We ran r2SCAN+rVV10 on an O atom (in C8H11O2Si; bonded to C and Si; one of 2 alike) of reacted SiPh(OMe)3 (split into C8H11O2Si (on O) and CH3O (on Si)) on dehydrated a-SiO₂ surface carrying free OH groups (1.4 per nm²) alongside strained, exposed Si atoms (coverage 0.69 per nm²) (remark: one small patch, and a learned potential made the glass; the surface is metastable, as it has a lower form; other products may be lower) and found that its bond length d(O-C) is 1.42 Å, its bond length d(O-Si) is 1.63 Å and its z − z(top heavy atom of the adsorbate-free surface) is 2.2 Å. We ran r2SCAN+rVV10 on an O atom (in CH3O2; bonded to C, and to Si of the surface) of reacted HCOOH (turned into CH3O2 (with H from the slab, on Si)) on (2×1)-reconstructed Si(100) surface with each dimer atom capped by one H (coverage 0.85 per nm²) (remark: other products may be lower) and found that its bond length d(O-C) is 1.41 Å, its adsorbate–substrate bond distance d(O–Si) is 1.67 Å and its z − z(top heavy atom of the adsorbate-free surface) is 1.5 Å. We ran r2SCAN+rVV10 on an O atom (bonded to C, and to 2 Hf of the surface) of intact adsorbed acetone on amorphous HfO2 with 6.7 OH per nm² (coverage 0.84 per nm²) (remark: one small patch, and a learned potential made the glass; a bond of the surface opens) and found that its bond length d(O-C) is 1.40 Å, its shortest O–Hf_surf bond distance is 2.15 Å, its longest O–Hf(surf) bond length is 2.27 Å and its z − z(top heavy atom of the adsorbate-free surface) is -1.8 Å. We ran r2SCAN+rVV10 on an O atom (in C13H17HfO; bonded to C and Hf, and to Ru of the surface) of reacted Hf(MeCp)2Me(OMe) (split into C13H17HfO (on Ru) and CH3 (on Ru)) on clean Ru(0001) surface (coverage 0.63 per nm²) (remark: other products may be lower) and found that its bond length d(O-C) is 1.41 Å, its bond length d(O-Hf) is 2.03 Å, its adsorbate–substrate bond distance d(O–Ru) is 2.21 Å and its z − z(top heavy atom of the adsorbate-free surface) is 2.2 Å.